DFT results

crystal, space group, system, functional, remark, energy of formation [eV]
Ba2LuInSe5, "P2_1, monoclinic", "neutral Lu antisite on the Ba site (site 2 of 2), 36-site supercell, all Δμ = 0 relative to the elemental phases", DFT-r2SCAN, -, 2.14
BaPt2CuGa4, R-3m, "neutral Ba vacancy, 32-atom cell, from the pure elements", DFT-PBEsol, -, 2.56
Ca5In, "P4/mmm, tetragonal", "neutral In self-interstitial, Ca-rich limit, 24-atom supercell", OFR2, doubtful: it includes the strain energy of another functional's geometry, 0.95
HfIr3B4, "P-3, trigonal", "neutral Hf vacancy, 48-site supercell, all Δμ = 0 relative to the elemental phases", r2SCAN+SOC, doubtful: it includes the strain energy of another functional's geometry, 2.27
Ti2WCu, P4/mmm, "neutral W vacancy, 32-atom cell, from the pure elements", DFT-r2SCAN, -, 1.98
Cd4Hg2Se3Te3, "P3m1, trigonal", "neutral Cd vacancy (site 3 of 4), 36-site supercell, all Δμ = 0 relative to the elemental phases", DFT (LDA), doubtful: it includes the strain energy of another functional's geometry, 3.38
Ti3Pt5, "P4/mmm, tetragonal", "neutral Pt vacancy (next to 2 Pt and 8 Ti), Pt-rich limit, 32-atom supercell", DFT-r2SCAN, -, 2.50
Al2TeSe4, "I4/m, tetragonal", "neutral Al vacancy, 28-site supercell, all Δμ = 0 relative to the elemental phases", DFT-r2SCAN, -, 4.68
Ta5Rh, "Cmmm, orthorhombic", "neutral Rh antisite on the Ta site (next to 2 Rh and 12 Ta), Ta-rich limit, 36-atom supercell", r2SCAN+SOC, doubtful: it includes the strain energy of another functional's geometry, 0.96
RuNi3Si4, "R3, rhombohedral", "neutral Si vacancy (next to 5 Ni, 2 Ru and 6 Si), 32-site supercell, all Δμ = 0 relative to the elemental phases", DFT-PBEsol, -, 0.93
CaLa2RuO6, "P2_1/c, monoclinic", "neutral La self-interstitial, 40-site supercell, all Δμ = 0 relative to the elemental phases", BEEF-vdW, doubtful: it includes the strain energy of another functional's geometry, 2.88
Mg4RhPd2Au, "R-3m, rhombohedral", "neutral Au antisite on the Rh site, 32-site supercell, all Δμ = 0 relative to the elemental phases", DFT-HSE06, doubtful: it includes the strain energy of another functional's geometry, 0.11
Pb2CdSnSe4, "P2/m, monoclinic", "neutral Se antisite on the Cd site, 32-site supercell, all Δμ = 0 relative to the elemental phases", DFT-HSE06, doubtful: it includes the strain energy of another functional's geometry, 2.15
PdMoP2, "P6_3/mmc, hexagonal", "neutral P self-interstitial, 32-site supercell, all Δμ = 0 relative to the elemental phases", r2SCAN+rVV10, doubtful: it includes the strain energy of another functional's geometry, 2.66
GaAlAsSb, "R3m, rhombohedral", "neutral Sb antisite on the Al site (next to 3 As and 1 Sb), 32-site supercell, all Δμ = 0 relative to the elemental phases", r2SCAN+D3(BJ), doubtful, 2.27
ScAl2B3N6, "Cm, monoclinic", "neutral B vacancy (site 2 of 3), 36-site supercell, all Δμ = 0 relative to the elemental phases", DFT-PBEsol, -, 4.43